First-principles data

TASK predicts that a near-interface V_C for SiO2 on polar-face 4H-SiC (model 3) (4H-SiC(000-1) C face against SiO2, interface 2, 0.7 Å into the 4H-SiC, 4 Si nearest neighbours) (remark: one site in one model; the defect moves or rebonds away from this site; includes a wider rearrangement of the stack; the same calculation in HSE06 missed its lab check) has a U_eff (q = 0) of 6.24 eV and a U_eff (q = -1) of -2.49 eV.
r²SCAN predicts that an interstitial H defect in the near-interface region of model 2 of the SiO2/Si(001) stack (1.3 Å into the Si from interface 1, bonded to 2 Si at charge +1, bonded to 1 Si at charge -1) (remark: one site in one model; the same calculation in HSE06 missed its lab check) has a U_eff (q = 0) of 0.34 eV.
HISS gives P vacancy near the interface of coherently strained In0.5Ga0.5As on InP(001) (5.2 Å deep in InP, measured from interface 1, 4-fold coordinated by In) (remark: one site in one model; the same calculation in HSE06 missed its lab check) a U_eff (q = +2) of -0.31 eV, a U_eff (q = +1) of 1.10 eV and a U_eff (q = 0) of -0.15 eV.